Computed values

We ran r2SCAN+rVV10 on rock salt GaN with B on 4.17% of the cation sites (stress-free, one quasi-random Ga46B2N48 cell) (remark: not checked against measurements) and found that its a-axis lattice parameter is 4.222 Å. When Al₀.₇₅Sc₀.₂₅N, layered hexagonal, buckling suppressed by constraint, Y dopant on 16.7% of cation sites (+1% biaxial strain relative to the wurtzite phase's (0001) plane, one Al₂₈Sc₁₂Y₈N₄₈ SQS cell) is calculated with DFT (LDA) (remark: not checked against measurements), the a-axis lattice parameter is 3.368 Å and the c lattice parameter is 4.512 Å. We ran DFT-PBEsol on rutile TiO2 with 1 Hf for Ti in 8 formula units ((001) film at +2% biaxial strain, space group P1, the ideal rutile cell's axes a ≤ b) (remark: not checked against measurements) and found that its cell length a is 4.724 Å, its unit-cell edge length b is 4.724 Å, its unit cell parameter c is 2.947 Å, its Vf.u. is 32.87 Å^3 and its max. cell-angle deviation from 90° is 0.7 °. When perovskite-type SrTiO₃ in which lanthanum replaces 1 of the strontium atoms and aluminum replaces 1 of the titanium atoms in 4 formula units (lowest-energy configuration found, (001) film under -3% biaxial strain, space group P2, pseudocubic axes with a ≤ b) is calculated with DFT (LDA) (remark: not checked against measurements; for one orientation of the dopants), the cell length a is 3.711 Å, the unit-cell edge length b is 3.711 Å, the unit cell parameter c is 3.939 Å, the Vf.u. is 54.23 Å^3 and the average M–X–M angle between connected octahedra is 168.6 °. We ran DFT (LDA) on AlN, layered hexagonal, buckling suppressed by constraint, In dopant on 16.7% of cation sites (-2% biaxial strain relative to the wurtzite phase's (0001) plane, one Al₄₀In₈N₄₈ SQS cell) (remark: not checked against measurements) and found that its a-axis lattice parameter is 3.090 Å and its c lattice parameter is 4.836 Å. When AlN, layered hexagonal, buckling suppressed by constraint, La dopant on 8.33% of cation sites (-1% biaxial strain relative to the wurtzite phase's (0001) plane, one Al₄₄La₄N₄₈ SQS cell) is calculated with r2SCAN+rVV10 (remark: not checked against measurements), the a-axis lattice parameter is 3.148 Å and the c lattice parameter is 4.977 Å. We ran DFT-HSE06 on wurtzite AlN with substitutional Zn on 18.8% of cations, charge-compensated by N vacancies on 6.25% of the N sublattice (fully relaxed, single Al₃₉Zn₉N₄₅ SQS) (remark: not checked against measurements) and found that its a-axis lattice parameter is 3.156 Å and its c lattice parameter is 5.032 Å. When Ge-substituted wurtzite GaN (cation-site fraction 6.25%) with compensating cation vacancies (cation-site fraction 2.08%) (fully relaxed, single Ga₄₄Ge₃N₄₈ SQS) is calculated with DFT-r2SCAN (remark: not checked against measurements), the a-axis lattice parameter is 3.182 Å and the c lattice parameter is 5.181 Å.